| crystal | system | functional | remark | ionisation energy [eV] |
|---|---|---|---|---|
| GaB3N2P2 | sheet, +2% uniaxial strain in its plane, at right angles to a shortest lattice vector | DFT (LDA) | doubtful | 5.36 |
| MoWS3Te | nanosheet, biaxial in-plane strain ε = +1.6% | HSE06@PBE | doubtful | 5.95 |
| PbFI | nanosheet, +2% in-plane uniaxial strain perpendicular to the shortest lattice vector | rMS-RPBEl | - | 6.49 |
| MoSnS4 | nanosheet, biaxial in-plane strain ε = +0.8% | DFT (r2SCAN) | - | 6.05 |
| indium tribromide (InBr3) | nanosheet | DFT (r2SCAN) | - | 7.68 |
| NbSe2Cl2 | sheet, -2% uniaxial strain in its plane, at right angles to a shortest lattice vector | HSE12 | - | 6.15 |
| ScSbSe3 | nanosheet, biaxial in-plane strain ε = -0.8% | DFT (LDA) | doubtful | 6.44 |
| AmOBr | sheet, +0.75% biaxial strain in its plane | LDA+U+SOC | - | 6.38 |